First-principles data

r²SCAN+rVV10 run on wurtzite AlN with Cr on 16.7% of the cation sites, stress-free, one quasi-random Al40Cr8N48 cell, uniform polarization reversal through the layered hexagonal structure (remark: an electronic state is unsure) finished: mean anion displacement relative to the cations = 1.120 Å, path-averaged effective charge of an anion = -2.97 e
r²SCAN+rVV10 run on polar orthorhombic HfO2 with Ce substituting for 3.12% of the cations, stress-free, one quasi-random Hf31CeO64 cell, uniform polarization reversal with oxygen crossing the cation planes, through Pbcm finished: mean anion displacement relative to the cations = 0.697 Å, path-averaged effective charge of an anion = -2.05 e
r²SCAN+rVV10 run on polar orthorhombic (Pca21) ZrO2 with Al on 12.5% of the cation sites and Ta on 12.5% of the cation sites, stress-free, one quasi-random Zr24Al4Ta4O64 cell, uniform polarization reversal with the polar and spacer layers swapping roles finished: mean anion displacement relative to the cations = 0.386 Å, path-averaged effective charge of an anion = -1.93 e
r²SCAN+rVV10 run on HfO2 in the polar orthorhombic Pca2_1 phase, (011) film at -1% biaxial strain, uniform polarization reversal through the tetragonal structure finished: mean anion displacement relative to the cations = 0.584 Å, path-averaged effective charge of an anion = -1.96 e
r²SCAN+rVV10 run on Hf0.5Zr0.5O2 (polar orthorhombic Pca2₁) doped with Gd on 6.25% of the cation sublattice and charge-balanced by vacancies on 1.56% of O sites, (001) film at +3% biaxial strain, one quasi-random Hf15Zr15Gd2O63 cell, uniform polarization reversal with oxygen crossing the cation planes, through Pbcm finished: mean anion displacement relative to the cations = 0.767 Å, path-averaged effective charge of an anion = -2.10 e
r²SCAN+rVV10 run on La,Ga-codoped polar orthorhombic (Pca2_1) ZrO2 with La on 3.12% and Ga on 3.12% of the cation sites and compensating vacancies on 1.56% of the O sites, stress-free, one quasi-random Zr30LaGaO63 cell, uniform polarization reversal with the polar and spacer layers swapping roles finished: mean anion displacement relative to the cations = 0.520 Å, path-averaged effective charge of an anion = -1.97 e
r²SCAN+rVV10 run on Na/Sc co-substituted wurtzite ZnO with cation-site fractions of 4.17% Na and 4.17% Sc, stress-free, one quasi-random Zn44Na2Sc2O48 cell, uniform polarization reversal through the layered hexagonal structure finished: mean anion displacement relative to the cations = 1.228 Å, path-averaged effective charge of an anion = -2.00 e
r²SCAN+rVV10 run on polar orthorhombic ZrO2 with Ge substituting for 6.25% of the cations, (001) film at +2% biaxial strain, one quasi-random Zr30Ge2O64 cell, uniform polarization reversal with the polar and spacer layers swapping roles finished: mean anion displacement relative to the cations = 0.403 Å, path-averaged effective charge of an anion = -1.85 e
r²SCAN+rVV10 run on polar orthorhombic Hf0.5Zr0.5O2 with Ce substituting for 18.8% of the cations, stress-free, one quasi-random Hf13Zr13Ce6O64 cell, uniform polarization reversal with oxygen crossing the cation planes, through Pbcm finished: mean anion displacement relative to the cations = 0.785 Å, path-averaged effective charge of an anion = -2.04 e
r²SCAN+rVV10 run on Hf0.5Zr0.5O2 (polar orthorhombic Pca2₁) doped with Sc on 6.25% of the cation sublattice and charge-balanced by vacancies on 1.56% of O sites, (111) film at +3% biaxial strain, one quasi-random Hf15Zr15Sc2O63 cell, uniform polarization reversal through the tetragonal structure finished: mean anion displacement relative to the cations = 0.450 Å, path-averaged effective charge of an anion = -1.94 e
r²SCAN+rVV10 run on wz-AlN with a cation-site In concentration of 16.7%, (0001) film at -3% biaxial strain, one quasi-random Al40In8N48 cell, uniform polarization reversal through the layered hexagonal structure finished: mean anion displacement relative to the cations = 1.328 Å, path-averaged effective charge of an anion = -2.90 e
r²SCAN+rVV10 run on Gd,Ti-codoped polar orthorhombic (Pca2_1) Hf0.5Zr0.5O2 with Gd on 6.25% and Ti on 3.12% of the cation sites and compensating vacancies on 1.56% of the O sites, stress-free, one quasi-random Zr15Hf14Gd2TiO63 cell, uniform polarization reversal with oxygen crossing the cation planes, through Pbcm finished: mean anion displacement relative to the cations = 0.715 Å, path-averaged effective charge of an anion = -2.02 e
r²SCAN+rVV10 run on polar orthorhombic (Pca21) ZrO2 with Gd on 6.25% of the cation sites, Si on 3.12% of the cation sites and compensating vacancies on 1.56% of the O sites, stress-free, one quasi-random Zr29Gd2SiO63 cell, uniform polarization reversal with oxygen crossing the cation planes, through Pbcm finished: mean anion displacement relative to the cations = 0.777 Å, path-averaged effective charge of an anion = -2.01 e
r²SCAN+rVV10 run on polar orthorhombic ZrO2 with Ce substituting for 6.25% of the cations, stress-free, one quasi-random Zr30Ce2O64 cell, uniform polarization reversal through the tetragonal structure finished: mean anion displacement relative to the cations = 0.557 Å, path-averaged effective charge of an anion = -1.96 e
r²SCAN+rVV10 run on Al,Ga-codoped polar orthorhombic (Pca2_1) ZrO2 with Al on 3.12% and Ga on 3.12% of the cation sites and compensating vacancies on 1.56% of the O sites, stress-free, one quasi-random Zr30AlGaO63 cell, uniform polarization reversal with oxygen crossing the cation planes, through Pbcm finished: mean anion displacement relative to the cations = 0.770 Å, path-averaged effective charge of an anion = -2.01 e
r²SCAN+rVV10 run on wz-GaN with a cation-site Lu concentration of 16.7%, (0001) film at 0% biaxial strain, one quasi-random Ga40Lu8N48 cell, uniform polarization reversal through the layered hexagonal structure finished: mean anion displacement relative to the cations = 1.243 Å, path-averaged effective charge of an anion = -2.99 e